First-principles data

With PBEsol, from the optical spectrum, we obtain for monoclinic Ho<sub>5</sub>S<sub>7</sub> (C2/m) (wavelength: 633, thickness: 10) a Drude plasma frequency of 2.26 eV.

Calculations on trigonal Y<sub>2</sub>HgO<sub>4</sub> (P-3m1) with r2SCAN meta-GGA yield a magnetic moment per atom of 0.00 Bohr magnetons per atom.

Calculations on monoclinic SrWN<sub>3</sub> (P2<sub>1</sub>/c) with DD-r²SCANH with spin-orbit coupling yield a computed bandgap energy of 1.88 eV.

With r2SCAN meta-GGA, we obtain for orthorhombic MgAg<sub>6</sub>Sn (Pmm2) a volume of 18.1 A^3/atom.

With Boltzmann equation in r²SCAN+rVV10, with Rb's mass set to 133, we obtain for RbLiZnS2 (I-4m2) (temperature: 300, grain: 50, mass of: Rb, mass: 133.0) an average lattice thermal conductivity at 300 K (BTE, r2SCAN) with the atomic mass of one element changed of 3.33 W/(m·K), a phonon thermal conductivity κ<sub>ph</sub> in the highest-κ direction at 300 K, from the Boltzmann equation with r2SCAN and a modified mass for one element of 3.87 W/(m·K), a minimum over directions of the lattice thermal conductivity κ<sub>l</sub> at 300 K from r2SCAN Boltzmann transport with mass substitution on one element of 2.24 W/(m·K), a ratio of maximum to minimum directional lattice thermal conductivity at 300 K from the Boltzmann transport equation with r2SCAN and an altered atomic mass for one element of 1.73, a r2SCAN BTE isotope-pure κ<sub>ph</sub> at T = 300 K, averaged over directions, with one element assigned a different mass of 3.40 W/(m·K) and a r²SCAN BTE mode-averaged phonon linewidth normalized by frequency at 300 K with mass substitution on one element of 1.69 %.

With HSE06 hybrid DFT, we obtain for Mg2ZnTe3 (Imm2) a computed bandgap energy of 2.87 eV.

Calculations on L21 Co<sub>2</sub>MnGe with r²SCAN+DMFT at 600 K with a fixed double counting, paramagnetic, from the conductivity under 0.5 eV yield a plasma energy ħω_p from σ<sub>1</sub>(ω) below 0.5 eV in dynamical mean-field theory of 3.31 eV.

Calculations on trigonal Lu<sub>2</sub>O<sub>2</sub>(CN<sub>2</sub>) (P-3m1) (temperature: 300) with r2SCAN meta-GGA yield a r2SCAN Boltzmann-transport lattice thermal conductivity κ<sub>l</sub> along the best-conducting direction at 300 K of 8.06 W/(m·K), a Tr(κ<sub>L</sub>)/3 of the isotopically pure material at 300 K (BTE, r2SCAN functional) of 7.09 W/(m·K), a relative weight of four-phonon processes in the scattering of heat-conducting phonons at 300 K (r2SCAN Boltzmann transport) of 13.5 %, a Λ at κ<sub>cum</sub>/κ<sub>L</sub> = 0.5 (r2SCAN phonon BTE, 300 K) of 22.6 nm, a κ<sub>ph</sub>,a (300 K, r2SCAN BTE) of 8.06 W/(m·K) and a κ<sub>lat</sub>,b (300 K, BTE, r2SCAN) of 8.06 W/(m·K).

Calculations on cubic Ti<sub>3</sub>Al<sub>3</sub>C (Fd-3m) with r2SCAN meta-GGA yield a volume of 14.3 A^3/atom.

With r2SCAN meta-GGA, we obtain for rhombohedral Sc<sub>6</sub>ReO<sub>12</sub> (R-3) a modulus of rigidity (G) of 72 GPa and a Young's modulus E of 190 GPa.

Calculations on CrB-type scandium monosilicide with r2SCAN meta-GGA yield a modulus of rigidity (G) of 76 GPa and a Young's modulus E of 184 GPa.

Calculations on tetragonal Cd<sub>5</sub>SeS<sub>4</sub> (I-4) with HSE06 hybrid DFT yield a computed bandgap energy of 1.96 eV.

With HSE06 hybrid DFT, we obtain for MgB2O4 (Pbcn) (temperature: 300) a lattice thermal conductivity (LTC) along the highest-LTC direction, HSE06-BTE, 300 K of 12.14 W/(m·K), a HSE06-BTE average κ<sub>lat</sub> at 300 K with no isotope scattering of 7.00 W/(m·K), a relative contribution of four-phonon processes to the scattering of heat-carrying modes at 300 K, from the Boltzmann transport equation with HSE06 of 12.9 %, a mean free path above which phonons carry half of the heat at 300 K (Boltzmann transport, HSE06) of 6.3 nm, a phonon thermal conductivity along a at 300 K from the BTE with HSE06 force constants of 3.70 W/(m·K) and a κ<sub>ph</sub>,b (300 K, HSE06 BTE) of 12.14 W/(m·K).

With r2SCAN meta-GGA, we obtain for orthorhombic ZrTa<sub>3</sub>C<sub>4</sub> (Cmmm) a computed bandgap energy of 0.00 eV.

With r²SCAN+U+rVV10, we obtain for trigonal BaCoTeO<sub>6</sub> (P312) a crystallographic density D<sub>x</sub> of 5.44 g/cm3 and an E<sub>compound</sub> − E<sub>competing</sub> phases of 5 meV atom⁻¹.

With r2SCAN meta-GGA, we obtain for Sc2Si (Cmcm) a computed bandgap energy of 0.00 eV.